DFT results

compound & symmetry & case & functional & result \\
\hline
NbAl3 & I4/mmm & tI8 D0₂₂, shear loading on (110) toward [1-10], all other stresses relaxed & r²SCAN & volume strain εV under 1.4% applied shear strain 0.0 %; volume strain εV under 3.5% applied shear strain 0.0 %; volume strain εV under 7% applied shear strain 0.1 %; volume strain εV under 10.5% applied shear strain 0.3 %; volume strain εV under 14% applied shear strain 0.5 %; volume strain εV under 17.5% applied shear strain 0.8 % \\
IrAl3 & P6_3/mmc & Na3As-type, uniaxial tension along [0001], other stress components relaxed & r²SCAN & ΔV/V0 at 1% tensile strain 0.8 %; ΔV/V0 at 2.5% tensile strain 2.0 %; ΔV/V0 at 5% tensile strain 3.9 %; ΔV/V0 at 7.5% tensile strain 6.0 %; ΔV/V0 at 10% tensile strain 7.9 %; ΔV/V0 at 12.5% tensile strain 10.0 % \\